gaseous TaCl4(OAc), name: (acetato)tetrachlorotantalum; ωB97X-D3(BJ); Ta partial atomic charge (Hirshfeld) 0.65 e; lowest Hirshfeld partial charge on any Cl atom -0.17 e; most positive Cl net atomic charge by Hirshfeld partitioning -0.11 e; Hirshfeld charge on the acetato ligand -0.10 e